Simulation summary

Within DFT (r2SCAN), an O atom (bonded to 1 In, 1 Ga and 1 Zn; 2.86 Å from the defect) at interstitial H (charge -1; as H on metal; nearest metals Ga at 1.6 Å, In at 2.2 Å, Zn at 3.5 Å, Zn at 3.8 Å and In at 4.0 Å) in amorphous InGaZnO$_4$ with a low mass density of 4.75 g cm⁻³ (remark: not checked against measurements; a learned potential made the glass; usually not the lowest form at this charge; without the cell's charged background, about 0.2 eV higher per unit of positive charge; with the core hole its sign may differ) is found to have a ΔE$_B$(O 1s, initial state) with respect to the pristine-film O average of 0.15 eV and an O 1s binding energy shift in the initial-state approximation, relative to the same atom without the defect of -0.19 eV.

Within PBE0-D3(BJ)/SMD//B3LYP-D4 with 12 explicit outer waters, the aqueous equilibrium [Fe(H2O)6]²⁺ + C2H2N3⁻ ⇌ [Fe(C2H2N3)(H2O)5]⁺ + H2O (ligand, in any protonation state: 1,2,4-triazole) (remark: the same calculation in ωB97M-V/SMD missed its lab check; the method's mean absolute error on like measurements is 2.2 log units) is found to have a log10 K$_{assoc}$ at T = 25 °C of 5.5.

Br atom loss from gaseous C$_2$F$_5$Br to form C$_2$F$_5$ (parent molecule: bromopentafluoroethane) was studied in PBE0-D3(BJ)//ωB97X-D3(BJ) (remark: not checked against measurements), where its dissociation energy at 0 K equals 2.82 eV.

Within transition-state theory on r²SCAN+rVV10, HfCl4 adsorbed on unpassivated (111)-oriented CoSi$_2$ with a terminal Si-Co-Si trilayer (1.10 nm² surface unit cell) (remark: not checked against measurements) is found to have an Arrhenius activation energy for molecular desorption (250 °C) of 1.04 eV, a log10(A$_{des}$ / s⁻¹) for molecular desorption at 250 °C of 17.0, a common logarithm of k$_{des}$ in s⁻¹ for the molecularly adsorbed species leaving intact at 150 °C of 4.6, a common logarithm of k$_{des}$ in s⁻¹ for the molecularly adsorbed species leaving intact at 250 °C of 7.0, a common logarithm of k$_{des}$ in s⁻¹ for the molecularly adsorbed species leaving intact at 350 °C of 8.6 and a common logarithm of k$_{des}$ in s⁻¹ for the molecularly adsorbed species leaving intact at 450 °C of 9.7.

gaseous InMeI⁻ (singlet, anion of: iodo(methyl)indium) was studied in ωB97X-D3(BJ), where its vibrational zero-point energy equals 0.932 eV, its lowest harmonic frequency equals 97 1/cm and its harmonic wavenumber of the highest-frequency mode equals 3096 1/cm.

Within rev-vdW-DF2, HCOO on Rh(111) at an initial Cp coverage of 1.9 nm⁻² (1.57 nm² surface supercell) (remark: this method missed its lab check on clean surfaces; the clean surface's cell may differ in width) is found to have an adsorption energy relative to that on the clean surface (positive = destabilized) of -0.11 eV.

O penetration into Ru(10$\bar{1}$0) (O coverage 1.4 × 10¹⁴ cm⁻², on-surface → subsurface (to 2.15 Å depth), lowest-energy site for each) was studied in RPBE + harmonic transition-state theory on rescaled rev-vdW-DF2 geometries and vibrations, where its log₁₀(k/s⁻¹) at 200 °C equals -27.9, its log₁₀(k/s⁻¹) at 300 °C equals -20.9 and its log₁₀(k/s⁻¹) at 400 °C equals -15.9.

the gas-phase dissociative ionization e⁻ + PCl2(NHMe) → PCl2⁺ + NHMe + 2 e⁻ was studied in CCSD(T)//ωB97X-D3(BJ) (remark: not checked against measurements), where its 0 K thermochemical threshold energy equals 11.93 eV.

Within r²SCAN+rVV10, the band of the O-H stretch of OH bonded to Si (3 modes per cell) at the reacting site before the step O-H* + MoOCl4 → O-MoOCl3* + HCl on α-cristobalite SiO2(101) with 4.9 single silanols per nm² (1.6 nm² cell) is found to have a mean bond length ⟨r⟩ of the stretching bonds of 0.964 angstrom and a Cartesian force constant of the bonded pair projected onto the bond axis of 48.9 eV/Å².

Within LAK on r²SCAN geometries, a Zn atom (neighbours O at 1.93, 1.94, 2.11 and 2.17 Å; H at 2.05 Å; nearest metal Zn at 2.87 Å; 2.05 Å from the defect) at interstitial H (charge 0; as H on metal; nearest metals Zn at 1.7 Å, Zn at 1.8 Å, Zn at 2.1 Å, Zn at 3.5 Å and Ga at 3.5 Å) in amorphous In-Ga-Zn oxide (In:Ga:Zn = 2:1:3) (remark: a learned potential made the glass; the structure isn't a minimum in HSE06; this form is never the stable one in HSE06) is found to have a s-channel spin population in the atom's projector augmented-wave sphere of -0.002 electrons, a p contribution to the atom's net spin in its projector augmented-wave (PAW) sphere of 0.001 electrons and a n$_d$↑ − n$_d$↓ in the atom's PAW sphere of 0.019 electrons.

the gas-phase dissociative electron attachment e⁻ + c-C4H8 → C4H7⁻ (SMILES [CH]1CCC1) + H (parent molecule: cyclobutane) was studied in PBE0-D3(BJ)//ωB97X-D3(BJ) (remark: not checked against measurements), where its 0 K thermochemical threshold energy equals 4.28 eV.

gaseous RhMe3⁻ (doublet, anion of: trimethylrhodium) was studied in ωB97X-D3(BJ), where its smallest rhodium–carbon internuclear separation (central atom to ligand) equals 1.997 angstrom, its maximum centre-to-ligand Rh–C distance equals 2.109 angstrom, its min ∠C-Rh-C equals 94 ° and its largest C–Rh–C bond angle equals 151 °.

Within DFT (r2SCAN), polar orthorhombic (Pca21) HfO2 with Bi on 12.5% of the cation sites and compensating vacancies on 3.12% of the O sites (stress-free, one quasi-random Hf28Bi4O62 cell) is found to have a direction-averaged clamped-strain static permittivity of 24.7, an ε$_{aa}$(0) at fixed strain, a being the long axis of 21.9, an ε$_{22}$(0), electronic plus ionic, at fixed strain of 25.6 and an ε$_{33}$^S (static, polar axis c) of 26.8.

A substitutional S impurity at the O site in zincite (ZnO) (charge-neutral) was studied in DFT (r2SCAN), where its on-site force constant of S along the softest direction equals 13.3 eV/Å², its intermediate principal value of the onsite force-constant tensor Φ$_{ii}$ of the sulfur atom equals 13.7 eV/Å² and its on-site force constant of S along the stiffest direction equals 13.7 eV/Å².

Within DD-RSH-CAM, O on S's site in 2H-MoS2 in P63/mmc is found to have an O–Mo nearest-neighbour bond length for charge 0 of 2.05 angstrom and an O displacement from the ideal lattice site, charge state 0 of 0.48 angstrom.

Al$_5$Ni$_2$Zr in I4/mmm (grain-boundary-free, perfectly rough surfaces (p = 0), orientationally averaged) was studied in RPBE + a Boltzmann size-effect model (remark: not checked against measurements; its bulk resistivity comes from a calculation that missed its lab check), where its electrical resistivity as a 5 nm thin film at 295 K equals 39.4 micro-ohm cm, its electrical resistivity as a 10 nm thin film at 295 K equals 29.1 micro-ohm cm, its electrical resistivity as a 20 nm thin film at 295 K equals 23.4 micro-ohm cm and its electrical resistivity as a 50 nm thin film at 295 K equals 19.9 micro-ohm cm.

Within DFT-PBEsol, Sr-doped m-ZrO$_2$ (P21/c), 3.12 cat% Sr, with 1.56% compensating O vacancies (in-plane lattice fixed to the polar phase's (111) plane at +2% biaxial strain, most stable orientation of this phase, one Zr$_{31}$SrO$_{63}$ special quasirandom structure) (remark: not checked against measurements) is found to have a calculated energy gap (counting any defect levels) of 3.57 eV.

Within PBE0-D3(BJ)//ωB97X-D3(BJ), the reactant complex of the gas-phase protolysis Rh(C2H4)2Cp + HCOOH → Rh(C2H4)2(HCOO) + CpH (spin-zero state) (remark: not checked against measurements) is found to have a H − H(separated reactants) at 298 K of -36.5 kJ mol⁻¹.

MgCp2 adsorbed on Ge(100)-(2×1), with one H on each dimer atom (coverage 0.78 per nm², intact) was studied in r²SCAN+rVV10, where its Q$_{Bader}$(adsorbate), net equals -0.01 e and its vacuum energy level shift on adsorption equals -0.15 eV.

an extra hydrogen atom in an interstitial position near the SiO$_2$/SiC(1$\bar{1}$00) boundary (4H polytype) (1.8 Å inside a-SiO$_2$ from interface 1, O coordination number 1 (q = +1) and 1 (q = -1)) was studied in HISS (remark: one site in one model; the H stays a proton, with its electrons on the stack's own atoms; the same calculation in HSE06 missed its lab check), where its (+1/0) charge transition level above the VBM of 4H-SiC equals 1.84 eV and its (0/-1) charge transition level above the VBM of 4H-SiC equals 2.07 eV.

The ligand transfer F* + BBr3 → Br* + BFBr2, which hands Br to a top Al atom (originally bonded to 3 O and 3 F) on fluorinated alpha-Al$_2$O$_3$(0001), 15.3 F/nm² (surface unit cell of 1.37 nm²) was studied in ωB97M-V//r²SCAN+rVV10 (remark: not checked against measurements; a surface atom is also pulled from its site), where its energy of reaction from the isolated reactants to the adsorbed products, without desorption equals 1.55 eV.

Within TASK, O vacancy with added H near the amorphous Al$_2$O$_3$/amorphous InGa$_3$Zn$_2$O$_8$ interface (a-Al$_2$O$_3$ side of interface 2, d = 0.4 Å) (remark: one site in one model; the passivant doesn't stay bonded at the defect; includes a wider rearrangement of the stack; the same calculation in HSE06 missed its lab check) is found to have a thermodynamic charge-state transition energy (+3/+1) measured from the valence band top of amorphous InGa$_3$Zn$_2$O$_8$ of 2.05 eV.

Within LDA on r²SCAN+rVV10 geometries, a shorted thin-film capacitor of wurtzite-structured Al$_{0.67}$Sc$_{0.33}$N(0001) with Ti-terminated TiN(111) as top and bottom electrodes (8 cation planes thick, ordered alloy with zigzag chains of the rarer cation, rock-salt TiN strained to fit the film, abrupt single-domain model, with 1 N added for each outermost cation at its top interface, at the bottom electrode) (remark: the same calculation in r2SCAN+rVV10 missed its lab check; the electrode is strained by up to 5.6%; an electrode reconstructed; includes any change in the interface's bonding) is found to have a change in electron Schottky barrier height on polarization reversal (P away from minus toward the electrode) of -0.83 eV.

Within DLPNO-CCSD(T)/CBS//B3LYP-D4 plus ωB97M-V/SMD solvation, the process HF + SiH$_2$(OH)(AsH$_2$) → SiH$_2$F(OH) + AsH$_3$ in the aqueous phase (1 M undissociated species in pure water, implicit solvent only) (remark: checked against only a few measurements; the continuum hydrates HF too weakly) is found to have a reaction Gibbs energy Δ$_r$G at 25 °C of -113.5 kJ mol⁻¹.

Within PBEsol ΔSCF on r²SCAN+rVV10 geometries, an O atom (bonded to C, and to Zr of the surface) of intact adsorbed Mo(CO)6 on hydroxylated ($\bar{1}$11) face of monoclinic-phase ZrO$_2$ bearing 4.5 bridging OH groups per square nanometer (θ = 0.75 nm⁻²) (remark: not checked against measurements) is found to have a core-level O 1s binding-energy shift (relative to O bonded to C in gaseous hexacarbonylmolybdenum) of -0.74 eV.

Within PBE0-D3(BJ)//ωB97X-D3(BJ), the gas-phase ion-pair formation e⁻ + GaMe(tBu) → GaMe⁺ + tBu⁻ + e⁻ (remark: not checked against measurements) is found to have a 0 K thermochemical threshold energy of 8.89 eV.

Within r²SCAN ΔSCF, a Hf atom (bonded to 7 O at 2.04 to 2.57 Å; 2.9 Å into the amorphous HfO2 from the electrode's outer plane) in a stack of TiN(001)/a-HfO$_2$/a-SiO$_2$/TiN(001) with 1.7 nm⁻² of excess O (remark: atoms' shifts narrowly missed their lab check; one small model of the interface; a final state screened by an electron from the metal, up to 1 eV under the poorly screened one; the oxide's binding energies are probably too high) is found to have a Hf 4f XPS binding energy difference (solid vs. Fermi level minus gas-phase HfF$_4$ vs. vacuum level) of -7.98 eV.

An O atom (bonded to 3 Ga; 2.92 Å from the defect) at an O vacancy holding one H (charge +1; as H on metal; the missing O was bonded to 3 Ga; nearest metals Ga at 1.8 Å, Ga at 2.0 Å, Ga at 2.3 Å, Ga at 3.1 Å and Ga at 3.2 Å) in amorphous Ga$_2$O$_3$ (a-Ga$_2$O$_3$) was studied in HSE06 on r²SCAN geometries (remark: such values missed their lab check; a learned potential made the glass), where its C_Q(¹⁷O) equals 5.65 MHz.

a neutral Be atom interacting with a neutral Cd atom in vacuum (b = 0 trajectory on the lowest electronic state found, as a function of relative translational energy) was studied in scalar-relativistic CCSD(T) (remark: not checked against measurements), where its minimum approach distance at an energy of 3 eV equals 1.757 angstrom, its minimum approach distance at an energy of 10 eV equals 1.384 angstrom, its minimum approach distance at an energy of 30 eV equals 1.068 angstrom, its minimum approach distance at an energy of 300 eV equals 0.568 angstrom, its minimum approach distance at an energy of 1000 eV equals 0.3631 angstrom and its minimum approach distance at an energy of 3000 eV equals 0.2258 angstrom.

Within r²SCAN-D4//ωB97X-D3(BJ), the gas-phase dissociative ionization e⁻ + SnH3(NCO) → SnH2(NCO) + H⁺ + 2 e⁻ (remark: not checked against measurements) is found to have a 0 K thermochemical threshold energy of 16.62 eV.

gaseous GeCl3(NEt2) (name: trichloro(diethylamino)germane) was studied in ωB97X-D3(BJ), where its Hirshfeld charge on Ge equals 0.45 e, its least positive chlorine partial atomic charge (Hirshfeld) equals -0.15 e, its most positive chlorine Hirshfeld atomic charge equals -0.12 e and its Hirshfeld charge on the NEt2 ligand equals -0.05 e.

the gas-phase reaction Sn(tBu)(NMe2)3 → SnH(tBu)(NMe2)2 + MeN=CH2 was studied in r²SCAN-D4//PBE0-D3(BJ) (remark: not checked against measurements), where its ΔH$_{rxn}$ at 298 K equals 98.7 kJ mol⁻¹.